Calculated properties

* Sc2TeSe (P4/mmm): PET-OMAD-S (machine-learned potential) (remark: without LO-TO splitting) highest optical phonon frequency at Γ 271 cm-1
* Pb3GeS4 (Pmn21): PBEsol ΔHf -0.46 eV per atom
* Au2Al2C3 (R3m), at 1.5 GPa: LDA electronic DOS in a window of about ±0.2 eV centered on the Fermi energy 0.406 states/eV per atom
* NaPuCO5 (P63/mmc): PBEsol conduction-band effective mass 4.72 m₀